Computed values

Li2PbO3 in C2/c, (131) surface | r2SCAN meta-GGA | ionization energy: 5.94 eV
monoclinic RbLiPbO3 (rubidium lithium lead oxide) in P21/m, (10-1) facet | r²SCAN+rVV10 | ionization energy: 2.96 eV
cubic K3SbS4 in I-43m, (110) facet | r2SCAN meta-GGA | ionization energy: 4.24 eV
monoclinic GaCuSeS in Cc, (010) facet | r2SCAN meta-GGA | ionization energy: 5.36 eV